{"compound": "ZrLa₂O₂N₂", "space_group": "I4/mmm, tetragonal", "method": "DFT-r2SCAN", "formation energy per atom [eV atom⁻¹]": -2.56}
{"compound": "chalcopyrite InAuTe₂", "method": "r2SCAN+rVV10", "volume [Å^3/atom]": 32.8}